SrBa$_4$B$_3$N$_6$ [Im$\bar{3}$m, No. 229], neutral O in an interstitial position, 28-atom supercell, elemental reference states by GGA-PBEsol → defect formation energy -5.64 eV